compound	space group	system	experiment	theory	result
Ti2Fe2Ir2SnAl	#115	[110] axis strained uniaxially by -3%	-	DFT-r2SCAN	density of states within about 0.2 eV of the Fermi level 0.246 states/eV per atom; spin polarisation near the Fermi level 72.08 %; largest spin moment on one atom 0.932 μB; uniaxial stress, positive in tension -7.028 GPa
rock-salt InAs	Fm-3m	at 3 GPa	InAs (zincblende, F-43m) at ambient pressure: band gap 0.36 eV (298 K)	LAK	calculated band gap 0.00 eV
V4TaIr5	#123	-	-	DFT-r2SCAN	formation energy -0.58 eV/atom
Mg2PbHg4S7	#160	-	-	TASK	calculated smallest direct gap 1.049 eV